With r2SCAN+U, we obtain for Cu3TiTa3O11 (R-3c) a total magnetic moment per atom of 0.00 μ_B/atom.